{"compound": "gas-phase ion-pair formation e⁻ + As(tBu) → As⁻ + tBu⁺ + e⁻", "method": "r2SCAN-D4//ωB97X-D3(BJ)", "remark": "not checked against measurements", "thermochemical threshold energy at 0 K [eV]": 7.87}
{"compound": "I⁻ formation from gaseous SiBrI2 by electron-induced ion-pair dissociation, leaving SiBrI⁺", "method": "ωB97M-V//ωB97X-D3(BJ)", "remark": "not checked against measurements", "thermochemical threshold energy at 0 K [eV]": 7.38}
{"compound": "gas-phase dissociative attachment (e + Ge(SiCl3)Cl3 → SiCl3 + GeCl3⁻)", "method": "ωB97M-V//ωB97X-D3(BJ)", "remark": "not checked against measurements", "thermochemical threshold energy at 0 K [eV]": -0.94}
{"compound": "the gas-phase ion-pair formation e⁻ + SnHI3 → SnI3⁺ + H⁻ + e⁻", "method": "B2GP-PLYP-D3(BJ)//ωB97X-D3(BJ)", "remark": "not checked against measurements", "thermochemical threshold energy at 0 K [eV]": 9.67}